First-principles data

Calculations on VTiO4 (1 0 0) in P-42_1m, tetragonal (t_film = 6.8 Å) with MACE-MPA-0 (machine-learned potential) yield a surface energy of 0.7 J/m². Calculations on In4Cu (1 1 0) in Ccce, orthorhombic (t_film = 8.2 Å) with r²SCAN (remark: doubtful: it includes the strain energy of another functional's geometry) yield a surface energy of 0.6 J/m². Calculations on the (010) surface of Ni2InSb in Pmn21 (18.3 Å film) with PBEsol yield a surface energy of 1.2 J/m². Calculations on Sn5Li2 (1 0 0) in P4/mbm, tetragonal (t_film = 15.2 Å) with vdW-DF-cx yield a surface energy of 0.7 J/m².